Formula  Symmetry  System  Method  Remark  Result
wurtzite InN  P63mc  F on N's site  r2SCAN with HSE06 band edges  a further charge may be stable; this method missed its lab check  highest stable charge state 2 e; lowest charge state that is stable 0.00 e
alpha-stannous oxide  P4/nmm  W_Sn defect  DD-RSH-CAM  a further charge may be stable; this method missed its lab check  highest stable charge state 2 e; lowest charge state that is stable 0.00 e
ordered Ge0.25Si0.75  P-4m2  B_Ge defect, alloy with ordered site occupancies  HSE06  this method missed its lab check  highest stable charge state 0.00 e; lowest charge state that is stable -1 e
B-Ta2O5  C2/c  Pt on Ta's site  r2SCAN with HSE06 band edges  the carriers may be the host's own; a charge may not be stable; a further charge may be stable  highest stable charge state 3 e
2H-MoS2  P63/mmc  Li on Mo's site  r2SCAN+rVV10 with HSE06 band edges  a further charge may be stable  highest stable charge state 0.00 e
ferroelectric orthorhombic zirconium dioxide  -  Ru_Zr defect  HSE06  a charge may not be stable; the carriers may be the host's own  highest stable charge state 3 e
Te-site B in free-standing 2H-MoTe2 single layer  -  -  dielectric-dependent range-separated hybrid r2SCAN  -  most positive stable charge state 1 e; stable charge state, min. -1 e
ordered Hf0.5Zr0.5O2  Cmmm  Zn_i defect  r2SCAN with HSE06 band edges  a lower state may be missing; a further charge may be stable  highest stable charge state 2 e; lowest charge state that is stable 0.00 e
anatase (titania)  -  Ta_Ti defect  DD-RSH-CAM  a further charge may be stable; this method missed its lab check  highest stable charge state 1 e; lowest charge state that is stable 0.00 e
ordered Sc0.125Al0.875N  Cm  H_N defect, ordered alloy, 4b site with 3 Al and 1 Sc nearest neighbors at an average distance of 1.91 Å  r2SCAN with HSE06 band edges  -  highest stable charge state 2 e; lowest charge state that is stable -2 e
wurtzite cadmium selenide  P63mc  Cr_Cd defect  HSE06  this method missed its lab check  highest stable charge state 1 e; lowest charge state that is stable 0.00 e
cubic yttria  -  Ru_i defect  DD-RSH-CAM  a lower state may be missing; the carriers may be the host's own; a charge may not be stable; a further charge may be stable; this method missed its lab check  highest stable charge state 6 e